DFT results

| formula | system | functional | remark | result |
|---|---|---|---|---|
| isolated neutral Li–Ni atom pair | zero of energy at infinitely separated atoms, lowest electronic state obtained | scalar-relativistic CCSD(T) | not checked against measurements | pair interaction energy at an interatomic distance of 0.7 Å 59.10 eV; pair interaction energy at an interatomic distance of 0.8 Å 33.81 eV; pair interaction energy at an interatomic distance of 0.9 Å 19.60 eV; pair interaction energy at an interatomic distance of 1.4 Å 1.522 eV; pair interaction energy at an interatomic distance of 1.5 Å 0.440 eV; pair interaction energy at an interatomic distance of 1.6 Å -0.339 eV |
| isolated neutral He–N atom pair | zero of energy at infinitely separated atoms, lowest electronic state obtained | scalar-relativistic LDA | not checked against measurements | pair interaction energy at an interatomic distance of 1.2 Å 2.746 eV; pair interaction energy at an interatomic distance of 1.3 Å 2.653 eV; pair interaction energy at an interatomic distance of 1.4 Å 1.896 eV; pair interaction energy at an interatomic distance of 1.5 Å 1.289 eV; pair interaction energy at an interatomic distance of 1.6 Å 0.862 eV; pair interaction energy at an interatomic distance of 1.8 Å 0.362 eV |